DFT results

hexagonal tungsten carbide (P-6m2), neutral N interstitial, biaxially strained by -1.5% in the (0001) plane, cell of 36 atoms / GGA-PBEsol (remark: doubtful: the average over energy may be far from the value at the Fermi level itself, and can even change the other way) / N(E) within ~0.4 eV of E$_{F}$: 0.146 states/eV per atom